First-principles data

We ran r2SCAN on SrZn(SeO3)2 (P21/c) and found that its me* is 7.70 m_e.

When CuGaCr4S8 (F-43m) is calculated with r2SCAN, the me* is 0.49 m_e.

We ran r2SCAN+rVV10 on monoclinic cadmium neptunium bromide CdNpBr₆ (C2/m) and found that its me* is 20.00 m_e.

When SnNb2O6 (R3m) is calculated with r2SCAN, the me* is 6.90 m_e.

When rhombohedral Ba₂AlTeO₆ (R-3m) is calculated with r2SCAN, the me* is 2.00 m_e.

We ran r2SCAN+rVV10 on Cs2MnSnS4 (Fddd) and found that its me* is 0.49 m_e.

We ran r2SCAN+U on triclinic strontium scandium tungsten oxide Sr₂ScWO₆ (P-1) and found that its me* is 0.85 m_e.

When Co3P6O20 (C2221) is calculated with r2SCAN+U, the me* is 30.00 m_e.

When trigonal KRhIO₆ (P312) is calculated with r2SCAN, the me* is 6.40 m_e.

We ran r2SCAN on cubic sodium lead fluoride Na₂PbF₄ (Fd-3m) and found that its me* is 1.60 m_e.

We ran r2SCAN on tetragonal ScTaSi₂O₈ (I-4m2) and found that its me* is 2.20 m_e.

We ran r2SCAN on trigonal thallium palladium gallium fluoride TlPdGaF₆ (P312) and found that its me* is 32.00 m_e.

We ran r2SCAN+U on monoclinic MnInTeO₆ (Pc) and found that its me* is 2.40 m_e.

When orthorhombic Nd₂MoTe₃O₁₂ (Pnma) is calculated with r2SCAN+rVV10, the me* is 1.90 m_e.

We ran r2SCAN on tetragonal rubidium potassium rhenium oxide Rb₂KReO₄ (I-4) and found that its me* is 2.90 m_e.

We ran r2SCAN on tetragonal SrZnSbF (P4/nmm) and found that its me* is 0.19 m_e.

We ran r2SCAN+rVV10 on rhombohedral thallium yttrium hafnium sulfide Tl₃Y₃HfS₈ (R-3m) and found that its me* is 0.64 m_e.

When cubic ScRhZn₄ intermetallic (F-43m) is calculated with r2SCAN, the me* is 1.50 m_e.

We ran r2SCAN+rVV10 on K2LaPuS4 (P2/m) and found that its me* is 8.80 m_e.

We ran r2SCAN on tetragonal TiP₂S₆ (P4₂/m) and found that its me* is 1.90 m_e.

We ran r2SCAN on Ag2CdGeS4 (I-42m) and found that its me* is 0.17 m_e.

We ran r2SCAN+rVV10 on monoclinic barium strontium vanadium sulfide BaSrVS₄ (P2₁/m) and found that its me* is 2.90 m_e.

We ran r2SCAN+rVV10 on monoclinic C₁₄H₁₂N₂O₂ (Pc) and found that its me* is 12.00 m_e.

We ran r2SCAN+U on triclinic BaSrCeCrO₆ (P1) and found that its me* is 2.10 m_e.

When orthorhombic ordered CsNa₀.₅Li₀.₅Te (Ibam) is calculated with r2SCAN+rVV10, the me* is 0.60 m_e.

We ran r2SCAN+rVV10 on orthorhombic rubidium potassium telluride RbKTe (Pnma) and found that its me* is 0.27 m_e.

When Tl2MnCl5 (Cm) is calculated with r2SCAN+U+rVV10, the me* is 2.80 m_e.

When monoclinic vanadium sulfide V₅S₈ (C2/m) is calculated with r2SCAN, the me* is 7.20 m_e.

We ran r2SCAN on monoclinic Ra₂NpCmO₆ (C2/m) and found that its me* is 5.80 m_e.

We ran r2SCAN on orthorhombic BaSrH₂Se (Cmcm) and found that its me* is 0.47 m_e.

We ran r2SCAN+rVV10 on triclinic C₉H₁₀O₄ (P1) and found that its me* is 3.50 m_e.

We ran r2SCAN+rVV10 on orthorhombic C₄H₅BrN₂S (Pca2₁) and found that its me* is 24.00 m_e.